Within r²SCAN, MoFePt₆ (#123) is found to have a n(Mo 4d) per atom summed over filled states of 5.1, an occupied Mo 4d band centre relative to E_F of -3.52 eV, a n(Fe 3d) per atom summed over filled states of 6.4, an occupied Fe 3d band centre relative to E_F of -4.09 eV, a n(Pt 5d) per atom summed over filled states of 8.9 and an occupied Pt 5d band centre relative to E_F of -3.96 eV.
Within r²SCAN, MnFe₂Ga₃ (#65) is found to have a n(Mn 3d) per atom summed over filled states of 5.8, an occupied Mn 3d band centre relative to E_F of -2.55 eV, a n(Fe 3d) per atom summed over filled states of 6.8, an occupied Fe 3d band centre relative to E_F of -2.71 eV, a n(Ga 4s) per atom summed over filled states of 1.1 and an occupied Ga 4s band centre relative to E_F of -7.53 eV.
Within r2SCAN+rVV10, TlNbOCl4 (Pbca) is found to have a n(O 2p) per atom summed over filled states of 4.7, an occupied O 2p band center relative to the valence band maximum of -3.17 eV, a n(Cl 3p) per atom summed over filled states of 5.3 and an occupied Cl 3p band center relative to the valence band maximum of -1.86 eV.
Within r2SCAN+rVV10, Ca₅MgN (#71) is found to have a n(N 2p) per atom summed over filled states of 4.9 and an occupied N 2p band centre relative to E_F of -2.74 eV.
In₄AsSe₃ (#139) was studied in r2SCAN+rVV10, where its n(In 5s) per atom summed over filled states equals 1.3, its occupied In 5s band centre relative to E_F equals -5.03 eV, its n(In 5p) per atom summed over filled states equals 1.5, its n(As 4s) per atom summed over filled states equals 1.6, its occupied As 4s band centre relative to E_F equals -10.96 eV and its n(As 4p) per atom summed over filled states equals 3.7.
Within r²SCAN, Co₂Rh₂Pt (#12) is found to have a n(Co 3d) per atom summed over filled states of 7.6, an occupied Co 3d band centre relative to E_F of -2.85 eV, a n(Rh 4d) per atom summed over filled states of 8.3, an occupied Rh 4d band centre relative to E_F of -2.90 eV, a n(Pt 5d) per atom summed over filled states of 8.9 and an occupied Pt 5d band centre relative to E_F of -3.83 eV.
Within r²SCAN, YRuAl (#57) is found to have a n(Y 4d) per atom summed over filled states of 1.9, an occupied Y 4d band centre relative to E_F of -2.04 eV, a n(Ru 4d) per atom summed over filled states of 7.6, an occupied Ru 4d band centre relative to E_F of -2.01 eV, a n(Al 3p) per atom summed over filled states of 2.1 and an occupied Al 3p band centre relative to E_F of -2.94 eV.
Within r2SCAN+rVV10, C₁₆H₁₆N₂O₄Zn (#13) is found to have a n(C 2p) per atom summed over filled states of 2.7, an occupied C 2p band center relative to the valence band maximum of -4.79 eV, a n(O 2p) per atom summed over filled states of 4.8 and an occupied O 2p band center relative to the valence band maximum of -2.51 eV.
Within r²SCAN, Mn₁₂Zn₄CN₃ (#123) is found to have a n(N 2p) per atom summed over filled states of 4.4 and an occupied N 2p band centre relative to E_F of -6.44 eV.
Within r²SCAN, HfAsH (P-6m2) is found to have a n(Hf 5d) per atom summed over filled states of 3.0, an occupied Hf 5d band center relative to the valence band maximum of -3.98 eV, a n(As 4s) per atom summed over filled states of 1.5, an occupied As 4s band center relative to the valence band maximum of -11.61 eV, a n(As 4p) per atom summed over filled states of 3.7 and an occupied As 4p band center relative to the valence band maximum of -3.36 eV.
Ba2SrWO6 (Pn-3) was studied in r²SCAN, where its n(Ba 5p) per atom summed over filled states equals 5.9, its occupied Ba 5p band center relative to the valence band maximum equals -10.93 eV, its n(W 5d) per atom summed over filled states equals 3.0, its occupied W 5d band center relative to the valence band maximum equals -3.74 eV, its n(O 2p) per atom summed over filled states equals 5.1 and its occupied O 2p band center relative to the valence band maximum equals -1.69 eV.
Mo₄ZnGeC₂ (#187) was studied in r²SCAN, where its n(Ge 4p) per atom summed over filled states equals 2.7, its occupied Ge 4p band centre relative to E_F equals -4.02 eV, its n(C 2p) per atom summed over filled states equals 3.1 and its occupied C 2p band centre relative to E_F equals -5.72 eV.